Calculated properties

At the DFT (r2SCAN) level, the (010) face of titanium molybdenum cobalt silicide (Ti₃MoCo₂Si₃) [Amm2, no. 38] (16.1 Å thick film) shows a surface energy σ of 2.74 J/m2.